Computed values

DFT (r2SCAN) predicts that BaCd2Ge2Li2 [No. 166] has a Bader volume averaged over Li sites of 3.9 Å3, a Bader volume averaged over Ba sites of 29.2 Å3, a Bader volume averaged over Cd sites of 27.5 Å3 and a Bader volume averaged over Ge sites of 34.2 Å3.

DFT (r2SCAN) gives Zr5Al3N [P63/mcm] a Bader volume averaged over Zr sites of 16.5 Å3, a Bader volume averaged over Al sites of 23.6 Å3 and a Bader volume averaged over N sites of 12.2 Å3.

r²SCAN+rVV10 gives CeCs2La2Se6 [No. 12] a Bader volume averaged over Cs sites of 39.7 Å3, a Bader volume averaged over La sites of 22.4 Å3, a Bader volume averaged over Ce sites of 19.7 Å3 and a Bader volume averaged over Se sites of 40.8 Å3.

DFT (r2SCAN) gives Ca3PdZn2 [No. 62] a Bader volume averaged over Ca sites of 16.8 Å3, a Bader volume averaged over Pd sites of 31.9 Å3 and a Bader volume averaged over Zn sites of 36.8 Å3.

DFT (r2SCAN) predicts that AuMg5Rh4 [No. 123] has a Bader volume averaged over Mg sites of 5.2 Å3, a Bader volume averaged over Rh sites of 24.9 Å3 and a Bader volume averaged over Au sites of 26.7 Å3.

DFT (r2SCAN) gives CoKS3Zr [No. 11] a Bader volume averaged over K sites of 20.7 Å3, a Bader volume averaged over Co sites of 12.4 Å3, a Bader volume averaged over Zr sites of 12.5 Å3 and a Bader volume averaged over S sites of 28.6 Å3.

DFT (r2SCAN) gives AgIn2Mg9 [No. 123] a Bader volume averaged over Mg sites of 10.6 Å3, a Bader volume averaged over Ag sites of 52.2 Å3 and a Bader volume averaged over In sites of 54.8 Å3.

DFT (r2SCAN) gives AuCr2Pd6 [No. 69] a Bader volume averaged over Cr sites of 10.8 Å3, a Bader volume averaged over Pd sites of 16.0 Å3 and a Bader volume averaged over Au sites of 17.7 Å3.